Computed values

| formula | symmetry | functional | result |
|---|---|---|---|
| Au7Ge | Fm-3m | r2SCAN meta-GGA | volume-specific absorption cross-section σ_abs/V of a small sphere in H₂O (400–700 nm) 23 μm²/μm³; volume-specific absorption cross-section σ_abs/V of a small sphere in H₂O (700–1350 nm) 2.0 μm²/μm³ |
| tetragonal Zr₆RuZn | I4/mmm | r2SCAN meta-GGA | N(E_F) 0.71 per eV per atom |
| tetragonal Ba₂RuRhSi₂ | P4̄m2 | r²SCAN+rVV10 | N(E_F) 0.45 per eV per atom |
| triclinic PbC₁₂N₄H₁₀Br₂ | P1̄ | r²SCAN+rVV10 | bulk modulus 12 GPa |